tetragonal Pt2SmB2C (No. 123), H interstitial (H(i)); r2SCAN (remark: 4f moments left out); binding energy E$_{b}$ of one inserted H atom -0.48 eV; V(host + one H atom) − V(host) 2.8 Å³; Δμ$_{tot}$ of the cell upon incorporation of a single H atom 0.00 μB
La3Ni4 (Immm), interstitial H; r2SCAN; binding energy E$_{b}$ of one inserted H atom 0.58 eV; V(host + one H atom) − V(host) 7.7 Å³; Δμ$_{tot}$ of the cell upon incorporation of a single H atom 0.00 μB
Pd$_{9}$B (#162), interstitial hydrogen (H$_{i}$); PBEsol; binding energy E$_{b}$ of one inserted H atom 0.40 eV; V(host + one H atom) − V(host) 2.5 Å³; Δμ$_{tot}$ of the cell upon incorporation of a single H atom 0.00 μB
D019 YMg$_{3}$ (#194), interstitial hydrogen (H$_{i}$); r2SCAN; binding energy E$_{b}$ of one inserted H atom 0.63 eV; V(host + one H atom) − V(host) 2.9 Å³; Δμ$_{tot}$ of the cell upon incorporation of a single H atom 0.00 μB
Hf2MoB6 (P6/mmm), interstitial H; PBEsol; binding energy E$_{b}$ of one inserted H atom -1.72 eV; V(host + one H atom) − V(host) 2.8 Å³; Δμ$_{tot}$ of the cell upon incorporation of a single H atom 0.00 μB
NiGa (P213), interstitial H; r2SCAN; binding energy E$_{b}$ of one inserted H atom -0.23 eV; V(host + one H atom) − V(host) 2.7 Å³; Δμ$_{tot}$ of the cell upon incorporation of a single H atom 0.00 μB
TbThAl$_{4}$ (#191), interstitial hydrogen (H$_{i}$); r2SCAN (remark: 4f moments left out); binding energy E$_{b}$ of one inserted H atom 0.30 eV; V(host + one H atom) − V(host) -1.9 Å³; Δμ$_{tot}$ of the cell upon incorporation of a single H atom 0.00 μB
Sc$_{3}$Mg$_{2}$Hf$_{2}$Al$_{13}$ (#123), interstitial hydrogen (H$_{i}$); r2SCAN; binding energy E$_{b}$ of one inserted H atom -0.12 eV; V(host + one H atom) − V(host) 0.3 Å³
Mo$_{3}$Ge$_{4}$Si$_{2}$ (#139), interstitial hydrogen (H$_{i}$); r2SCAN; binding energy E$_{b}$ of one inserted H atom -0.79 eV; V(host + one H atom) − V(host) 3.3 Å³; Δμ$_{tot}$ of the cell upon incorporation of a single H atom 0.00 μB
CaNd$_{2}$Pd$_{2}$ (#127), interstitial hydrogen (H$_{i}$); r2SCAN (remark: 4f moments left out); binding energy E$_{b}$ of one inserted H atom 0.79 eV; V(host + one H atom) − V(host) 1.6 Å³; Δμ$_{tot}$ of the cell upon incorporation of a single H atom 0.00 μB
Mo$_{2}$CuAl$_{5}$ (#134), interstitial hydrogen (H$_{i}$); r2SCAN; binding energy E$_{b}$ of one inserted H atom -0.58 eV; V(host + one H atom) − V(host) 3.1 Å³; Δμ$_{tot}$ of the cell upon incorporation of a single H atom 0.00 μB
Th$_{4}$CuAl$_{7}$ (#187), interstitial hydrogen (H$_{i}$); r2SCAN; binding energy E$_{b}$ of one inserted H atom 0.87 eV; V(host + one H atom) − V(host) 0.6 Å³; Δμ$_{tot}$ of the cell upon incorporation of a single H atom 0.00 μB